Calculated properties

| Formula | Space group | System | Functional | Result |
|---|---|---|---|---|
| hexagonal-diamond Ge | P63/mmc | +3% uniaxial strain along [11-20] | RPBE | energy relative to the unstrained cell 6.811 meV/atom; uniaxial stress, positive in tension 2.987 GPa |
| Li2TaNbO6 | R3 | +1.5% biaxial strain in the (0001) plane | SevenNet-l3i5 (machine-learned potential) | energy relative to the unstrained cell 4.730 meV/atom; mean in-plane stress, positive in tension 4.273 GPa |